Computed values

Within r²SCANh, Bi2MgSnO6 (space group #146) is found to have an electronic dielectric constant of 4.83, a frequency of the lowest Γ-point optical mode of 78 1/cm and a top of the phonon spectrum at Γ with the LO–TO correction applied of 675 1/cm. KPd6Se2 (space group R-3m) was studied in r²SCAN, where its formation energy equals -0.1 eV per atom. MgSn(CO3)2 (space group R-3) was studied in HSE, where its theoretical energy gap equals 4.9 eV. Mg2Si (space group #225) was studied in PBEsol, with HSE06's band energies, where its acoustic phonon contribution to electron resistivity (to the nearest 5%) equals 5 %, its electron momentum relaxation time equals 96 fs, its electron mobility along the highest-mobility axis (full matrix elements) equals 610 cm2/V·s, its magnitude of the Seebeck coefficient at an electron concentration of 10¹⁸ cm⁻³ in that model equals 370 uV/K, its electron density-of-states effective mass (HSE06) equals 0.59 m_0 and its n-type weighted mobility μ_n(m_d*/m_0)^(3/2) equals 270 cm2/V·s.